Calculated properties

- SnSi7 (C2/m): PET-OMat-S (machine-learned potential) atomic volume 22.0 Å3/atom